DFT results

mBEEF predicts that the (001) surface of FrCdI3 [C2/m] (6.1 Å film) has an ionization energy of 6.63 eV.
r2SCAN gives the (100) surface of HfGeO4 [P-421m] (9.2 Å film) an ionization energy of 7.67 eV.
r2SCAN+D3(BJ)-ATM predicts that a monoclinic V₂Ti₂O₇(0 1 0) slab [C2/m] (4.3 Å film) has an ionization energy of 4.43 eV.
TASK predicts that a monoclinic In₂AlP₃(0 1 0) slab [Cm] (18.3 Å film) has an ionization energy of 5.64 eV.